DFT results

## 3C-SiC, substitutional Cd impurity at the Si site, q = +1, 3 unpaired spins
PBEsol (partly with r2SCAN force constants) + T-matrix results
remark: not checked against measurements; the defect's scattering is probably a little low; a weak resonance can come from the cell's size; leaves out scattering by the defect's spin or reorientation; from a small supercell, whose images affect the defect strongly; sensitive to a small gap between the defect's levels
ν_res for phonon scattering: 3.7 THz